B3Si (Imma, #74)
functional: r2SCAN
energy of formation: 0.0 eV/atom

Sc6AlN7 (I4/mmm, #139)
functional: r2SCAN
energy of formation: -2.0 eV/atom

ordered Mg0.2Cd0.4Zn0.4S (Cm, #8)
functional: PBEsol
energy of formation: -0.9 eV/atom

Cs3BP2 (C2/c, #15)
functional: PBEsol
energy of formation: -0.4 eV/atom

ordered Zr2Cu3Al0.5Ga0.5 (Fmm2, #42)
functional: r2SCAN-L
remark: doubtful: it includes the strain energy of another functional's geometry
energy of formation: -0.3 eV/atom

ScInAlN3 (C2/c, #15)
functional: PBEsol
energy of formation: -1.0 eV/atom

HfGeO4 (P-421m, #113)
functional: PBEsol
energy of formation: -2.5 eV/atom

TaMoSe3Te (Cm, #8)
functional: MS-B86bl
remark: doubtful: it includes the strain energy of another functional's geometry
energy of formation: -0.6 eV/atom